## Nb2CSe2 [P-3m1]
PBEsol+DMFT results
long-time d-shell moment in the paramagnet (maximum over sites): 0.036 μB
largest equal-time local magnetic moment of any d shell: 1.670 μB
m*/m_band: 1.054

## palladium nickel telluride (Pd9Ni2Te) [P4/mmm]
mBEEF results
remark: doubtful: the run may have ended in a false, metastable or unconverged electronic or spin state
N(E) within ~0.4 eV of E_F: 1.027 states/eV per atom
spin polarisation in the vicinity of the Fermi level: -38.84 %
maximum spin magnetic moment on a single atom: 1.052 μB

## Pt2Ni3 [I4/mmm], (110) surface, 5.7 Å film
r2SCAN results
surface energy per unit area: 2.2 J/m2

## PtPd3Al3Ge [R3], Cu substituting for Pd, 1 in 12
HSE06 results
remark: doubtful: it includes the strain energy of another functional's geometry
ΔE_sub: 1.9 eV